compound  symmetry  system  method  remark  result
monoclinic HfO2  P21/c  Au on Hf's site, charge +2, spin 1/2, about C1 symmetry, nucleus: O with 1 Au at 2.07 Å and 3 Hf at 2.23 to 2.54 Å, 2.55 Å from the atom with the most spin  PBEsol on HSE06 geometries  -  ¹⁷O isotropic hyperfine coupling constant -7.78 MHz; axial component of the ¹⁷O hyperfine tensor, (A∥ − A_iso)/2 -10.1 MHz; nuclear quadrupole coupling constant of ¹⁷O -7.57 MHz; site spin magnetisation (Voronoi-cell integration) 0.065 electrons
alpha-quartz silica  -  Y_Si defect, charge +1, spin 1, about C1 symmetry, nucleus: O with 2 Si at 1.61 Å, 5.17 Å from the atom with the most spin  r²SCAN on HSE06 geometries  a lower, rearranged state exists; in a test radical the isotropic part was over 25% off the all-electron value  ¹⁷O isotropic hyperfine coupling constant -4.29 MHz; axial component of the ¹⁷O hyperfine tensor, (A∥ − A_iso)/2 -9.28 MHz